Computed values

Crystal	System	Method	Remark	ΔBE(Zn 2p3/2) vs. the substrate peak [eV]	ΔBE_initial(Zn 2p3/2) vs. substrate peak [eV]	Final-state component of the Zn 2p3/2 CLS (referenced to the substrate line) [eV]
fluorinated ZnO(10-10) (wurtzite) with F at 11.9 per nm²	surface Zn atom (bonded to 3 F and O, and to Cl of the adsorbate; 1.4 Å below the adsorbate-free surface's top heavy atom) beside reacted AlCl3 (split into AlCl2 (on F and O) and Cl (on Zn)), at a coverage of 0.75/nm²	r²SCAN ΔSCF on r²SCAN+rVV10 geometries	its lab check passed, but had no case like this; the surface is metastable, as it has a lower form; other products may be lower	0.74	0.09	0.65